With DFT-LDA, we obtain for VTi<sub>5</sub> (P-62m) a calculated band gap of 0.00 eV.
With HSE, we obtain for BiSbTe<sub>2</sub>Se<sub>2</sub> (C2/m) (2 + 2 superlattice) a calculated band gap of 0.85 eV.
With HSE03+SOC, we obtain for VNbZr<sub>2</sub>C<sub>2</sub>N<sub>2</sub> (P2/m) (2 + 2 superlattice) a calculated band gap of 0.00 eV.
With TM, we obtain for Ge2InGaBi2Se2 (P3m1) (1 + 1 superlattice) (remark: doubtful: the result may owe much to the strain of another method's geometry) a calculated band gap of 0.46 eV.
Calculations on In2BrCl (Pmmn) (4 + 4 superlattice) with GW (G0W0@r2SCAN) yield a calculated band gap of 2.06 eV.
With DD-r2SCANH, we obtain for scheelite-type BaWO4 (I41/a) a calculated band gap of 7.77 eV.
With B3LYP, we obtain for ZnHg<sub>5</sub>S<sub>2</sub>Te<sub>4</sub> (P3m1) a calculated band gap of 0.42 eV.
Calculations on BiCdBaH (P4/nmm) with rev-vdW-DF2 yield a calculated band gap of 0.00 eV.
With PBEsol+DMFT, we obtain for Ir<sub>3</sub>Nb (P6<sub>3</sub>/mmc) a calculated band gap of 0.00 eV.
With r²SCAN, we obtain for RhCoCr<sub>6</sub> (Pm-3) (1 + 1 superlattice) a calculated band gap of 0.00 eV.
With revTPSS, we obtain for Pt<sub>3</sub>SrC (P4mm) a calculated band gap of 0.00 eV.
Calculations on InAg<sub>2</sub> (Cmcm) with GGA-PBEsol yield a calculated band gap of 0.00 eV.
With GGA-PBEsol, we obtain for PbTi<sub>2</sub> (Cmcm) a calculated band gap of 0.00 eV.
With GGA-PBEsol, we obtain for MgSe (P42/mnm) a calculated band gap of 2.50 eV. In the lab, MgSe (zinc blende, F-43m) shows a band gap of 4.05 eV (300 K).
Calculations on ordered Mg<sub>0.5</sub>Zn<sub>0.5</sub>S<sub>0.25</sub>Se<sub>0.75</sub> (Fmm2) (3 + 3 superlattice) with r²SCAN yield a calculated band gap of 2.54 eV.
With HSE, we obtain for chalcopyrite GaAgS<sub>2</sub> (remark: doubtful: two programs disagree under PBEsol) a calculated band gap of 2.27 eV. Measurements on GaAgS2 (I-42d) find a band gap of 2.73 eV (direct).